When Pb3S2Se (C2/c) is calculated with hybrid DFT (HSE06), the mean atomic volume is 27.5 Å3/atom. When In6Cd4O12Te (I-43m) is calculated with DFT (r2SCAN), the mean atomic volume is 20.1 Å3/atom. When LuSr2PO6 (Fm-3m) is calculated with DFT-PBEsol (remark: without LO-TO splitting), the highest phonon wavenumber at q = 0 (without LO–TO splitting) is 834 1/cm. When InCu4Co (F-43m) is calculated with PET-OMat-S (machine-learned potential) (remark: not the ground state), the bulk modulus is 119 GPa.